DFT results

HSE06 predicts that t-ZrO₂ (space group P42/nmc) co-doped with 6.25% Y and 3.12% Ti on cation sites plus 1.56% compensating V_O per O site (fully relaxed Zr₂₉Y₂TiO₆₃ supercell, one special quasi-random structure) (remark: the same calculation in r2SCAN+rVV10 missed its lab check) has a mean static k value at fixed strain of 39.1, a smallest eigenvalue of the static εr tensor at zero strain change of 21.4, an intermediate principal static κ at fixed strain of 44.8 and a greatest principal value of the static relative permittivity tensor at zero strain change of 51.1.
LAK on r2SCAN geometries gives an O atom (bonded to 2 Ga and 2 Zn; 3.90 Å from the defect) at an O vacancy holding one H (charge -1; as H on metal; the missing O was bonded to 2 Ga and 1 Zn; nearest metals Zn at 1.6 Å, Ga at 1.8 Å, Ga at 1.9 Å, Zn at 3.2 Å and In at 3.3 Å) in amorphous InGaZnO4 (remark: such values missed their lab check; a learned potential made the glass; it may ionize in a larger cell; metals trap two of the electrons, and in HSE06 such forms are almost never as stable as charge +1) a ¹⁷O NMR quadrupolar coupling parameter C_Q of -1.50 MHz.
HISS predicts that one N atom replacing one O atom in amorphous In-Ga-Zn oxide (In:Ga:Zn atomic ratio 5:1:3) (O site originally coordinated by Zn (2.10 Å) and three In (2.10, 2.12 and 2.33 Å)) (remark: a learned potential made the glass; not checked against measurements, and a related check on crystals missed; one site in one model) has a reaction energy for filling the oxygen vacancy with ½N₂ (charge state 0 → -1, Fermi level at the CBM, negative if favorable) of 0.29 eV and a reaction energy for filling the oxygen vacancy with ½N₂ (charge state +2 → -1, Fermi level at the CBM, negative if favorable) of -0.17 eV.
spin-polarized r2SCAN+rVV10 on geometries relaxed without spin predicts that a shorted capacitor of wurtzite AlN (0001) between V(110) electrodes (8 cation planes thick, bcc V strained to fit the film, abrupt single-domain model) (remark: the same calculation in HSE06 missed its lab check) has an electron SBH at the interface on the tail side of the polarization vector of 1.78 eV, an n-type SBH (polarization into the interface) of 2.90 eV, a p-type Schottky barrier with polarisation pointing away from the interface of 3.18 eV and a p-type Schottky barrier with polarisation pointing towards the interface of 2.06 eV.
transition-state theory on r2SCAN+rVV10 gives the reaction BuCCH → C6H9* + H* (by C-H scission, opening one of the surface's Si-O bonds; BuCCH = 1-hexyne) on methylated amorphous SiO2 (a model of SiOCH), with 2.8 Si-CH3 and 1.4 OH per nm² (1.45 nm² cell, gas at 10 Pa) (remark: this method missed its lab check on sticking probabilities; one patch of a glass that a learned potential made; the product can fall back, so it assumes a further step that takes 1 s; the slab may have a lower form; with estimated vibrations) a log10 of the site-normalized net reaction rate in s⁻¹ at 150 °C, with competing channels neglected of -20.2, a log10 of the site-normalized net reaction rate in s⁻¹ at 250 °C, with competing channels neglected of -16.6, a log10 of the site-normalized net reaction rate in s⁻¹ at 350 °C, with competing channels neglected of -14.1 and a log10 of the site-normalized net reaction rate in s⁻¹ at 450 °C, with competing channels neglected of -12.9.
LC-ωPBE-D3(BJ)/SMD//B3LYP-D4 with no outer waters gives the aqueous conversion of [Cu(NH2OH)2(H2O)4]²⁺ (octahedral, doublet, ligand bound by 1 O on N and 1 amine N, protonated at O on N and amine N) to [Cu(NH2OH)2(H2O)3]²⁺ (square pyramidal, doublet, ligand bound by 2 amine N, protonated at O on N ×2) (balanced by liquid water; ligand, in any protonation state: hydroxylamine) (remark: not checked against measurements) a change in standard Gibbs free energy at 25 °C of 0.8 kJ mol⁻¹.
ωB97X-D3(BJ) gives gaseous AsH2Ph⁺ (doublet, cation of: phenylarsine) a ZPE correction of 2.924 eV.
PBE0-D3(BJ)//ωB97X-D3(BJ) gives gaseous Se2 (name: diselenium) (remark: not checked against measurements) a vertical ionization energy of 9.01 eV, an adiabatic ionization potential of 8.97 eV, an E(neutral) − E(anion) with both at the neutral equilibrium geometry of 1.72 eV and an anion VDE of 1.96 eV.
r2SCAN-D4//PBE0-D3(BJ) gives the gas-phase reaction [Mo(NH2)4]2 → 2 Mo(NH2)4 (remark: not checked against measurements; the functionals disagree widely; the program warned about an electronic state) a dissociation enthalpy ΔH at 298 K of 273.8 kJ mol⁻¹.
HSE06 ΔSCF on r2SCAN geometries predicts that an O atom (of a hydroxyl; neighbours In at 2.09 Å (which has 5 O), In at 2.28 Å (6 O); H at 0.977 Å; 0.98 Å from the defect) at interstitial H (charge +1; as a hydroxyl; nearest metals In at 2.4 Å, In at 2.6 Å, Ga at 2.7 Å, In at 3.1 Å and In at 3.3 Å) in amorphous In-Ga-Zn oxide (In:Ga:Zn = 2:2:1) (remark: a learned potential made the glass; includes a lasting rearrangement of the glass; without the cell's charged background, about 0.2 eV higher per unit of positive charge) has a ΔBE(O 1s) relative to the O mean in the defect-free film of 1.00 eV.
HSE06-D3(BJ)//r2SCAN+rVV10 gives the reaction Hf* + F* + SiH4(g) → HfH* + SiH3F(g) at a top Hf atom (originally bonded to already come out onto the surface, 6.3 Å from its site, and has 6 F) on fluorinated m-HfO₂(-111), F areal density 18.3 × 10¹⁴ cm⁻² (for a reconstructed variant of the surface, lateral cell area 1.31 nm²) (remark: not checked against measurements; the surface has many rebuilt forms, and lower ones may exist; the surface is metastable, as it has a lower form) a ligand uptake energy (negative = exothermic) of 1.09 eV.
scalar-relativistic r2SCAN predicts that an isolated pair of neutral Ba and Au atoms (lowest electronic state found, spin-unrestricted) has a difference between the numbers of majority- and minority-spin electrons at 0.9 Å of 1, a difference between the numbers of majority- and minority-spin electrons at 1 Å of 1, a difference between the numbers of majority- and minority-spin electrons at 1.1 Å of 1, a difference between the numbers of majority- and minority-spin electrons at 1.2 Å of 1, a difference between the numbers of majority- and minority-spin electrons at 1.3 Å of 1 and a difference between the numbers of majority- and minority-spin electrons at 1.4 Å of 1.